Computed values

r²SCAN with a full core hole gives an O atom (of a hydroxyl; neighbours In at 2.16 Å (which has 6 O), In at 2.20 Å (6 O), In at 2.36 Å (6 O); H at 0.975 Å; 0.98 Å from the defect) at interstitial H (charge +1; as a hydroxyl; nearest metals In at 2.5 Å, Zn at 2.6 Å, In at 2.6 Å, Zn at 2.7 Å and Zn at 2.8 Å) in a-InGaZnO (In:Ga:Zn = 2:1:3) (remark: such values missed their lab check; a learned potential made the glass) an O K-edge NEXAFS onset shift referenced to the same atom without the defect of 2.13 eV and a shift of the intensity-weighted mean energy of the O K-edge absorption vs. the same atom with the defect absent of 1.26 eV. r²SCAN ΔSCF on r²SCAN+rVV10 geometries predicts that a surface Ti atom (bonded to 8 Si, and to Cl of the adsorbate; 0.1 Å above the adsorbate-free surface's top heavy atom; one of 2 alike) beside reacted MoOCl4 (split into Cl2Mo (on Si and Ti), O (on Si and Ti) and 2 × Cl (on Ti)) on bare (001) surface of C54-TiSi<sub>2</sub> (surface coverage 0.64 nm⁻²) (remark: its lab check passed, but had no case like this; the thin slab distorts; the surface is metastable, as it has a lower form; other products may be lower) has a Ti 2p3/2 binding energy shift relative to the substrate peak of 0.89 eV, an initial-state part of BE(Ti 2p3/2) − BE(substrate Ti 2p3/2) of 1.12 eV and a final-state relaxation term in BE(Ti 2p3/2) − BE(substrate Ti 2p3/2) of -0.23 eV. r²SCAN predicts that an Al interstitial defect in zircon (ZrSiO<sub>4</sub>) (most stable configuration on the diffusion path) (remark: not checked against measurements) has a lowest eigenvalue of the elastic dipole tensor in charge state +3, with the Fermi level at the VBM (positive for lattice expansion) of 7.4 eV, an intermediate principal value of the elastic dipole tensor (positive = expansive) for charge state +3, Fermi level at the VBM of 9.9 eV and a largest principal value of the elastic dipole tensor in charge state +3 with the Fermi level at the VBM (positive for lattice expansion) of 19.0 eV. HSE06 gives a complex of Mg at the Zr position and C at the O position in baddeleyite (ZrO<sub>2</sub>) (lowest formation energy configuration for each q) (remark: the supercell may bias an open shell's anisotropy; not checked against measurements) a ΔE^f (q = 0, hydrostatic, ΔV/V<sub>0</sub> = -1.5%) of 28 meV, a ΔE^f (q = 0, hydrostatic, ΔV/V<sub>0</sub> = +1.5%) of -6 meV, a change in defect formation energy at -2% biaxial strain in the (001) plane for charge state 0 of -12 meV, a change in defect formation energy at +2% biaxial strain in the (001) plane for charge state 0 of -68 meV, a ΔE<sub>f</sub> (q = 0) at -1% strain under uniaxial stress along [100] of 62 meV and a ΔE<sub>f</sub> (q = 0) at +1% strain under uniaxial stress along [100] of -54 meV. rev-vdW-DF2//r²SCAN+rVV10 gives the reaction O-H* + TiCp2Me2 → O-Ti(C5H5)2Me* + CH4 (first ligand exchange) on OH-terminated anatase TiO<sub>2</sub>(001) with 4.7 terminal OH groups per nm² (slab model with a 1.28 nm² lateral cell) (remark: not checked against measurements) a reactant adsorption energy (negative if bound) of -0.63 eV, a reaction energy after desorption of the gaseous product, relative to the separated reactants of -2.24 eV, an energy of the adsorbed products relative to the separated reactants, before desorption of -2.42 eV and an energy required to desorb the gaseous product of 0.18 eV. r²SCAN+rVV10 on r²SCAN geometries predicts that one impact of a neutral 25 eV Ar atom on α-quartz SiO<sub>2</sub>(0001) bearing 9.7 nm⁻² geminal silanols, OH-to-Cl exchanged at 9.7 nm⁻² (θ = 0°, impact point 0.1 Å from the uppermost Si atom, impact parameter 1.31 Å to an Cl at +1.5 Å and 0.10 Å to an Si at 0 Å relative to the top, T<sub>s</sub> = 0 K, at the instant of maximum projectile force) (remark: not checked against measurements; one trajectory, not a mean) has a P.E. w.r.t. the resting slab and a non-interacting projectile of 7.55 eV. LAK on r²SCAN geometries gives bulk GaP (F-43m) in which 3.12% of the gallium sites are occupied by beryllium (impurity density 7.7×10²⁰ cm⁻³) (periodically repeated neutral dopants, lattice constants fixed at the undoped r2SCAN values, no SOC) (remark: the same calculation in HSE06 missed its lab check) a theoretical band gap change of the undoped host at the same hole concentration in a jellium background of 0.021 eV, a m*<sub>h</sub>,opt of the undoped host at matched carrier density with jellium compensation of 0.489 mₑ and an unscreened plasmon energy of the undoped host at matched hole density in a homogeneous neutralizing background of 1.48 eV. HSE06 gives a complex of a H interstitial defect and S at the O position in monoclinic HfO<sub>2</sub> [P2<sub>1</sub>/c, #14] (at the O site with 3 Hf neighbors (average distance 2.08 Å), spin moment 0 μB in the +1 charge state and 1 μB in the 0 charge state) (remark: one charge is never the lowest (negative U); from an extrapolated curve; such values missed their lab check) a relaxation energy in charge state 0, from the equilibrium geometry of charge state +1 of 0.75 eV and a Huang–Rhys S of the final charge state 0 after a vertical transition at the geometry of charge state +1 of 20. ωB97M-V//ωB97X-D3(BJ) gives gaseous CuBr (name: copper monobromide) an adiabatic electron affinity EA_ad of 1.31 eV. PBEsol on r²SCAN geometries predicts that an interstitial Ag in phosphosilicate glass, one P to every eight Si (midgap Fermi level) (remark: not checked against measurements; the glass is a bond-switching model) has an equilibrium charge state of 1 e. PBEsol predicts that boundary diffusion of Ti along the Σ5 (001) TGB in face-centered cubic Ir (remark: the same calculation in r2SCAN missed its lab check) has a substitutional titanium energy relative to the most stable titanium state there of 0.00 eV, a relative energy of the substitutional Ti–vacancy pair on Ir sites, referenced to the most stable Ti state there of 1.46 eV and a ΔE<sub>int</sub> for Ti (interstitial or interstitialcy, relative to the most stable Ti state there) of 2.64 eV. r²SCAN predicts that cubic zinc sulfide (ZnS) [F-43m, #216] has a unit-cell parameter a of 5.393 Å. When it is measured, a = 5.405 Å (zincblende).